Formula	Space group	Case	Functional	Density of states within about 0.4 eV of the Fermi level [states/eV per atom]
ScIr₂In	Fm3̄m, #225	Sn_In center, site fraction 1/8	DFT-HSE06	0.342
TiCoAl₅	P4/mmm, #123	-	optB88-vdW	0.418
TiPd₉Al₂	P4/mmm, #123	Li_Pd center (site 3 of 4), site fraction 1/36	DFT-r2SCAN	0.525
BaIr₂PdGa₄	R3̄m, #166	neutral V_Pd center, calculated in a cell of 32 atoms	DFT-r2SCAN	0.385